Calculated properties

At the DFT-HSE06 level, interstitial oxygen in amorphous gallium zinc oxide (Ga:Zn = 5:1) (site hosting a peroxide (O₂²⁻) unit at defect charge 0, one O lying 1.92 and 2.02 Å from two Ga atoms, the other 1.99 Å from Zn and 2.05 Å from Ga) (remark: a learned potential made the glass; not checked against measurements, and a related check on crystals missed; a single hole may be bound too weakly; one site in one model) shows a U_eff of -0.18 eV. At the rev-vdW-DF2 level, CH₃N(CH₂)CH₃ adsorbed on RuAl(110) exposing both Al and Ru atoms shows a nearest surface Ru distance from adsorbate C of 2.21 Å, a nearest surface Al distance from adsorbate C of 2.48 Å, a nearest surface Ru distance from adsorbate N of 2.17 Å, an intra-adsorbate C–H bond length of 1.15 Å and a largest C-N bond length inside the adsorbate of 1.48 Å. According to r2SCAN+rVV10, F adatom (on Se face) on free-standing Janus 2H-WSSe monolayer has a charge state with the lowest formation energy at midgap EF of -1 e. According to HISS, Sr on Al's site in wurtzite AlN in P63mc (net spin 3 μB at charge +2 and 2 μB at charge +1, in a metastable form at charge +1) (remark: the spin is unsure; such values missed their lab check) has a PL FWHM (0 K, electron capture, initial charge +2) of 0.52 eV. According to RPBE on r2SCAN+rVV10 geometries, a shorted capacitor of polar (Pca21) Hf0.5Zr0.5O2 (001) between N-ended TiN(111) electrodes (8 cation planes thick, ordered alloy, rock-salt TiN strained to fit the film, abrupt single-domain model, polarization counted from cubic fluorite, with 1/2 O removed for each outermost cation at its top interface, polarized away from the top interface) (remark: not checked against measurements; an electrode reconstructed in the reference capacitor; includes any change in the interface's reconstruction) has an O extraction energy from the stoichiometric interface (μO from O₂ at 0 K, no correction applied) of 2.71 eV per O removed. According to transition-state theory on r2SCAN+rVV10, one F atom on free-standing monolayer h-BN with a Stone–Wales defect (relaxed defect not equivalent on both faces, the upper face chosen by convention) (remark: not checked against measurements; bonds of the sheet break open; the atom heals the defect; rough, by a factor of ten or more; no tunnelling) has a lg k (s⁻¹) for through-sheet crossing from the site reached on landing from above, 25 °C of -46.8, a log10 of the prefactor for crossing the barrier through the sheet in s⁻¹ (from where it lands from above, 25 °C) of 12.2, a lg k (s⁻¹) for through-sheet crossing from the site reached on landing from above, 400 °C of -13.8 and a log10 of the prefactor for crossing the barrier through the sheet in s⁻¹ (from where it lands from above, 400 °C) of 12.3. According to optB86b-vdW on r2SCAN geometries, vacancy-mediated migration of magnesium in RhAl (rhodium aluminide) in Pm-3m, no. 221 (Al-substitutional, in a pair with V_Al, rich limits at Δμi = 0 or zero vacancy formation energy, whichever is reached first, without other compounds) (remark: the same calculation in r2SCAN missed its lab check; diffusion in real samples may be far faster) has an activation energy for diffusion including vacancy formation in the rhodium-rich limit of 2.11 eV and an activation energy for diffusion including vacancy formation in the aluminum-rich limit of 3.84 eV. At the LAK on r2SCAN geometries level, an O atom (of a hydroxyl; neighbours Ga at 1.99 Å (which has 4 O), In at 2.25 Å (5 O), In at 2.30 Å (6 O); H at 1.025 Å; 1.02 Å from the defect) at interstitial H (charge -1; as a hydroxyl; nearest metals In at 2.6 Å, In at 2.7 Å, Ga at 2.7 Å, In at 2.8 Å and In at 3.0 Å) in amorphous multicomponent oxide with In, Ga and Zn cations in a mole ratio of 2:1:2 (remark: such values missed their lab check; a learned potential made the glass; it may ionize in a larger cell; metals trap two of the electrons, and in HSE06 such forms are almost never as stable as charge +1; includes a lasting rearrangement of the glass) shows a ¹⁷O C_Q of -3.34 MHz and a ηQ of 0.73. According to PBEsol on HSE06 geometries, the nitrogen vacancy next to substitutional manganese on the gallium site in wurtzite gallium mononitride in P6₃mc, no. 186 (charge +1, spin 2, about Cs symmetry, nucleus: Ga with 4 N at 1.93 to 1.98 Å, 3.12 Å from the atom with the most spin, mean of 2 alike) (remark: the isotropic part lacks core polarization) has a Fermi contact term for ⁶⁹Ga of 9.96 MHz and a b(⁶⁹Ga) (axial hf term, A∥ = a + 2b) of 0.70 MHz. At the B2GP-PLYP-D3(BJ)//ωB97X-D3(BJ) level, the gas-phase dissociative ionization e⁻ + CrO2(OH)(OiPr) → CrO(OH)(OiPr)⁺ + O + 2 e⁻ (remark: not checked against measurements; the double hybrid and the other functionals disagree; spin-contaminated) shows a thermochemical threshold at 0 K of 15.39 eV. At the DFT-HSE06 level, substitutional titanium on the hafnium site next to substitutional lutetium on the hafnium site in baddeleyite-type hafnium(IV) oxide (charge +1, spin 1, about C1 symmetry, nucleus: O with 1 Ti at 1.82 Å, 1 Hf at 2.20 Å and 1 Lu at 2.26 Å, 2.59 Å from the atom with the most spin) shows a smallest-magnitude principal value of the ¹⁷O hyperfine tensor of -0.25 MHz, a ¹⁷O principal hyperfine coupling constant (middle by magnitude) of 0.62 MHz, a principal component of A(¹⁷O) with the largest absolute value of -20.9 MHz and an A_iso^core(¹⁷O) of 6.24 MHz. According to PBEsol on r2SCAN geometries, vacancy-mediated migration of iron in MoP (molybdenum monophosphide) in P-6m2, no. 187 (on the P sublattice, in a pair with one P vacancy) (remark: not checked against measurements; an upper bound; activation energies built on it missed their lab check) has an in-plane migration barrier, (001) plane of 1.81 eV, an upper limit on the migration energy for diffusion in all three dimensions of 3.68 eV and a highest transition-state energy among the impurity hops, referenced to the ground-state impurity–vacancy complex of 0.62 eV. At the DFT-PBEsol level, perovskite BaTiO₃ with 4 K on the Ba site and 4 Nb on the Ti site in 8 formula units (single special quasirandom structure, fully relaxed (zero stress), SG Cc) (remark: not checked against measurements) shows a softest optical mode frequency at Γ (40 atoms per cell, LO-TO splitting not included) of 63 1/cm and a maximum optical phonon frequency at Γ (40-atom cell, LO–TO splitting neglected) of 846 1/cm. According to DD-r2SCAN, In on As's site in CuAu-I ordered InGaAs2 in P-4m2 (an ordered alloy, in its lowest form at each charge) (remark: the spin is unsure; not checked against measurements) has a trap level Et − Ev (0/+1) of 0.18 eV, a pressure coefficient of the (+1/0) transition level relative to the valence band maximum of -28 meV/GPa and a rate of change with pressure of EC − ET for the (+1/0) level of 127 meV/GPa. According to ωB97M-V with measured sublimation enthalpies and rev-vdW-DF2's formation energy of the solid, the reaction Ni(iPr-amd)2(g) + AlH3(N(CH3)3)(g) → NiAl(s) + 2 CH3CH(CH3)NC(CH3)NC(CH3)CH3(g) + N(CH3)3(g) + 5/2 H2(g) (iPr-amd: N,N'-diisopropylacetamidinate) (remark: this method missed its lab check) has a ΔHr at 298 K of -0.55 eV. According to PBEsol at r2SCAN's lattice, the phosphorus vacancy next to substitutional nitrogen on the phosphorus site in zincblende gallium monophosphide (charge -1, C1 symmetry, local vibrational mode: the 3rd highest of 3) has a harmonic vibrational frequency (64-site supercell, single k-point) of 421 1/cm. At the DFT-r2SCAN level, Sc on Si's site next to vanadium (V, which isn't a vacancy) on Si's site in 4H-SiC in P63mc (on the quasi-cubic site of Si and the quasi-cubic site of Si, net spin 1 μB at charge +1 and 0 μB at charge 0, in a metastable form at charge 0) (remark: one charge would lose its carrier to a band; this method missed its lab check) shows a trap level Et − Ev (0/+1) of -0.15 eV and a trap depth Ec − Et (0/+1) of 2.76 eV. According to r2SCAN on HSE06 geometries, C on N's site next to a vacancy of N in BN in F-43m (charge +1, spin 1/2, about Cs symmetry) has a total spin-up minus spin-down population of the B atoms of 0.80 electrons, a total spin-up minus spin-down population of the C atoms of 0.03 electrons and a total spin-up minus spin-down population of the N atoms of 0.16 electrons. According to r2SCAN+rVV10, the reaction Y-O + NH3 → Y-NH2 + H-O of one molecule with one Y-O bond in a-Y₂Si₂O₇ (single 2.26 Å Y–O bond, a low-TS, low-product choice, attacked Y linked to 8 O, leaving O linked to 1 Si and 2 Y at angles of 98° and 141° to the bond) (remark: not checked against measurements; a learned potential made the glass; other bonds change too; the search is unsure in glasses with a metal) has an E(pre-reaction complex) − E(empty glass) − E(free molecule) of -0.82 eV. According to HSE06 on r2SCAN+rVV10 geometries, vacancy-compensated Er-doped Pca2₁ Hf₀.₅Zr₀.₅O₂, Er on 6.25% of cation sites and vacancies on 1.56% of O sites (coherent with the (111) plane of the polar phase at 0% biaxial strain, in its own most stable orientation, one SQS supercell (Hf₁₅Zr₁₅Er₂O₆₃)) (remark: not checked against measurements; 4f levels left out) has a calculated energy gap (counting any defect levels) of 4.9 eV. At the ωB97X-D3(BJ) level, the transition state for conversion of BCl₂OH and H₂O into BCl(OH)₂ and HCl by homogeneous vapor-phase protonolysis (on the S = 0 spin surface) shows a forming H–Cl bond length of 1.63 Å and a forming-bond H-Cl Mayer BO of 0.46. At the LAK with a full core hole on r2SCAN geometries level, an O atom (neighbours Zn at 1.89 Å (which has 4 O), Zn at 1.91 Å (4 O), In at 2.03 Å (6 O)) in amorphous In-Ga-Zn oxide (In:Ga:Zn = 1:1:2) (defect-free, quenched sample 5, 1 eV broadening, energy scale calibrated to ZnO's measured peak) (remark: such values missed their lab check; a learned potential made the glass) shows a leading-edge position of the O K-edge XAS at σ_abs = 0.25 Mb of 531.60 eV, an O K-edge XAS centroid (528–548 eV) of 538.57 eV, an O K-edge XAS peak position (1st of 4 peaks) of 533.6 eV, an O K-edge absorption peak energy (2nd of 4 peaks) of 538.3 eV, an energy of the 3rd of 4 absorption maxima at the oxygen K edge of 540.5 eV and an O K-edge NEXAFS peak position (4th of 4) of 543.3 eV. According to DFT-r2SCAN, interstitial Mn in MoC in P-6m2 has a QTAIM atomic charge q(Mn) of 0.18 e, a Mn site moment, m(Mn) of 0 Bohr magnetons, a relaxation volume ΔV_rel of 14.9 Å3 and a minimum Mn-C distance of 1.73 Å. At the r2SCAN with half a core hole level, an O atom (neighbours In at 2.06 Å (which has 5 O), Zn at 2.07 Å (5 O), In at 2.19 Å (6 O), In at 2.55 Å (6 O)) in amorphous InGaZnO4 (cooled at 3 K/ps) (defect-free, quenched sample 6, 1 eV broadening, energy scale calibrated to ZnO's measured peak) (remark: not checked against measurements; a learned potential made the glass) shows a X-ray absorption cross-section σ at O K-edge peak 1 of 4 of 1.11 Mb, a X-ray absorption cross-section σ at the 2nd of 4 O K-edge peaks of 0.99 Mb, an O K-edge absorption cross section at the 3rd of 4 peaks of 0.47 Mb and an absolute height of the 4th of 4 oxygen K-edge XAS peaks of 0.46 Mb.